| compound | symmetry | system | theory | remark | result |
|---|---|---|---|---|---|
| gaseous HfF3(OH)⁺ | - | doublet, cation of: trifluoro(hydroxo)hafnium | ωB97X-D3(BJ) | - | zero-point energy 0.451 eV; lowest harmonic wavenumber 53 cm-1; highest harmonic wavenumber 3616 cm-1 |
| single Sc atom on unsupported graphene with a six-carbon pore, one hexagon in size, whose 6 pore-edge atoms are substituted by O | - | where the adatom comes to rest | r2SCAN+rVV10 | this method missed its lab check | distance from the sheet's mid-plane 0.00 Å |
| reaction 20 Mo(s) + Mo(PF3)6(g) → 6 Mo3P(s) + 3 MoF6(g) | - | - | RPBE//rev-vdW-DF2 | this method missed its lab check, putting depositions too far uphill | electronic reaction energy -2.71 eV; reaction free energy with each gas at 1 bar (200 °C) -4.50 eV; reaction free energy with each gas at 1 bar (300 °C) -4.80 eV; reaction free energy with each gas at 1 bar (400 °C) -5.11 eV |
| trigonal Te | P3121 | Sb on Te's site | r2SCAN+rVV10 with HSE06 band edges | this method missed its lab check | highest stable charge 0.00 e; lowest stable charge -1 e |
| 4H-SiC | - | hydrogen interstitial complexed with a silicon vacancy, 4H polytype, charge -1, spin 1, on the hexagonal site of Si, about C3v symmetry, nucleus: H with 1 C at 1.10 Å, part of the defect, 2.49 Å from the atom with the most spin | r2SCAN on HSE06 geometries | - | isotropic ¹H hyperfine coupling a 0.47 MHz; axial ¹H hyperfine coupling b (A∥ = a + 2b) 0.70 MHz; net spin on the atom (in its Voronoi cell) 0.034 electrons |
| peroxy linkage formed by self-trapped holes (charge state +2) in an amorphous oxide of Ga and Zn in the atomic ratio 1:2 | - | on atoms within a few Å of an O site at the top of the valence band, originally bonded to Zn at 1.89 Å, Zn at 1.94 Å, Zn at 1.96 Å, Zn at 1.97 Å, Fermi level at the conduction band minimum, against the perfect film | HSE06 (relaxed in HSE06) | a learned potential made the glass; not checked against measurements, and a related check on crystals missed; one site in one model | formation energy (charge +2) 4.92 eV |
| smooth, adsorbate-free (310)-oriented BCC Mo surface | - | 1×1 lateral periodicity | LAK + Boltzmann transport | the same calculation in r2SCAN missed its lab check | diffuseness 1 - p of electron scattering (share of drift momentum lost, 0 if specular) 0.558; added resistivity times thickness per surface of a thick film (averaged over current directions) 7.22 μΩ cm nm; added resistivity times thickness per surface of a thick film (current along [001]) 8.10 μΩ cm nm; added resistivity times thickness per surface of a thick film (current along [1-30]) 6.35 μΩ cm nm; diffuseness 1 - p of electron scattering (share of drift momentum lost, 0 if specular) (before relaxation) 0.575; added resistivity times thickness per surface of a thick film (if it were fully diffuse) 12.94 μΩ cm nm |
| the gas-phase dissociative ionization e⁻ + MoO(Me-amd) → Mo(Me-amd) + O⁺ + 2 e⁻ | - | Me-amd: N,N'-dimethylacetamidinato | B2GP-PLYP-D3(BJ)//ωB97X-D3(BJ) | not checked against measurements | thermochemical threshold energy at 0 K 21.04 eV |
| otherwise hydrogen-covered silicon (110) face | - | band of the Si-H stretch of SiH bonded to Ge and two Si (one mode per cell) at the reacting site after the step Cl* + H* → HCl(g) (at two bonded surface atoms (Si-Cl and Ge-H)), slab model with a cell area of 1.3 nm² | rev-vdW-DF2 | not checked against measurements; the product may have lower forms | infrared intensity (per cell, field normal to the surface) 5.8 km/mol |
| unsupported (100) slab of rutile SnO2 (space group P42/mnm) containing 6 cation layers | - | 2×1 cell, with 1 × (O replaced by 2 F) on each face per 30 Å² cell | r2SCAN+rVV10 | not checked against measurements | spacing between cation layers 1 and 2 (counted from the surface, mean of both faces) 2.381 Å; spacing between cation layers 2 and 3 (counted from the surface, mean of both faces) 2.378 Å; spacing between cation layers 3 and 4 (counted from the surface, mean of both faces) 2.378 Å |
| 2H polytype of MoS2 (P63/mmc) with tantalum replacing 12.5% of the molybdenum (2.3×10²¹ dopant atoms per cm³) | - | layered bulk crystal, periodically repeated neutral dopants, lattice parameters fixed at the undoped r2SCAN+rVV10 values | r2SCAN on r2SCAN+rVV10 geometries | not checked against measurements | change from spin-orbit coupling in the Fermi level's depth in the band (undoped host with as many holes in rigid bands) -0.013 eV |
| RhAl | Pm-3m | free-standing 2.95 nm thick (110) film, 14 atomic layers, 300 K, current along [001] | r2SCAN | not checked against measurements | ballistic conductance per width (Fermi level shifted by -0.2 eV) 17.0 G₀/nm; ballistic conductance per width (Fermi level shifted by -0.1 eV) 18.0 G₀/nm; ballistic conductance per width (Fermi level shifted by +0.1 eV) 19.5 G₀/nm; ballistic conductance per width (Fermi level shifted by +0.2 eV) 21.4 G₀/nm |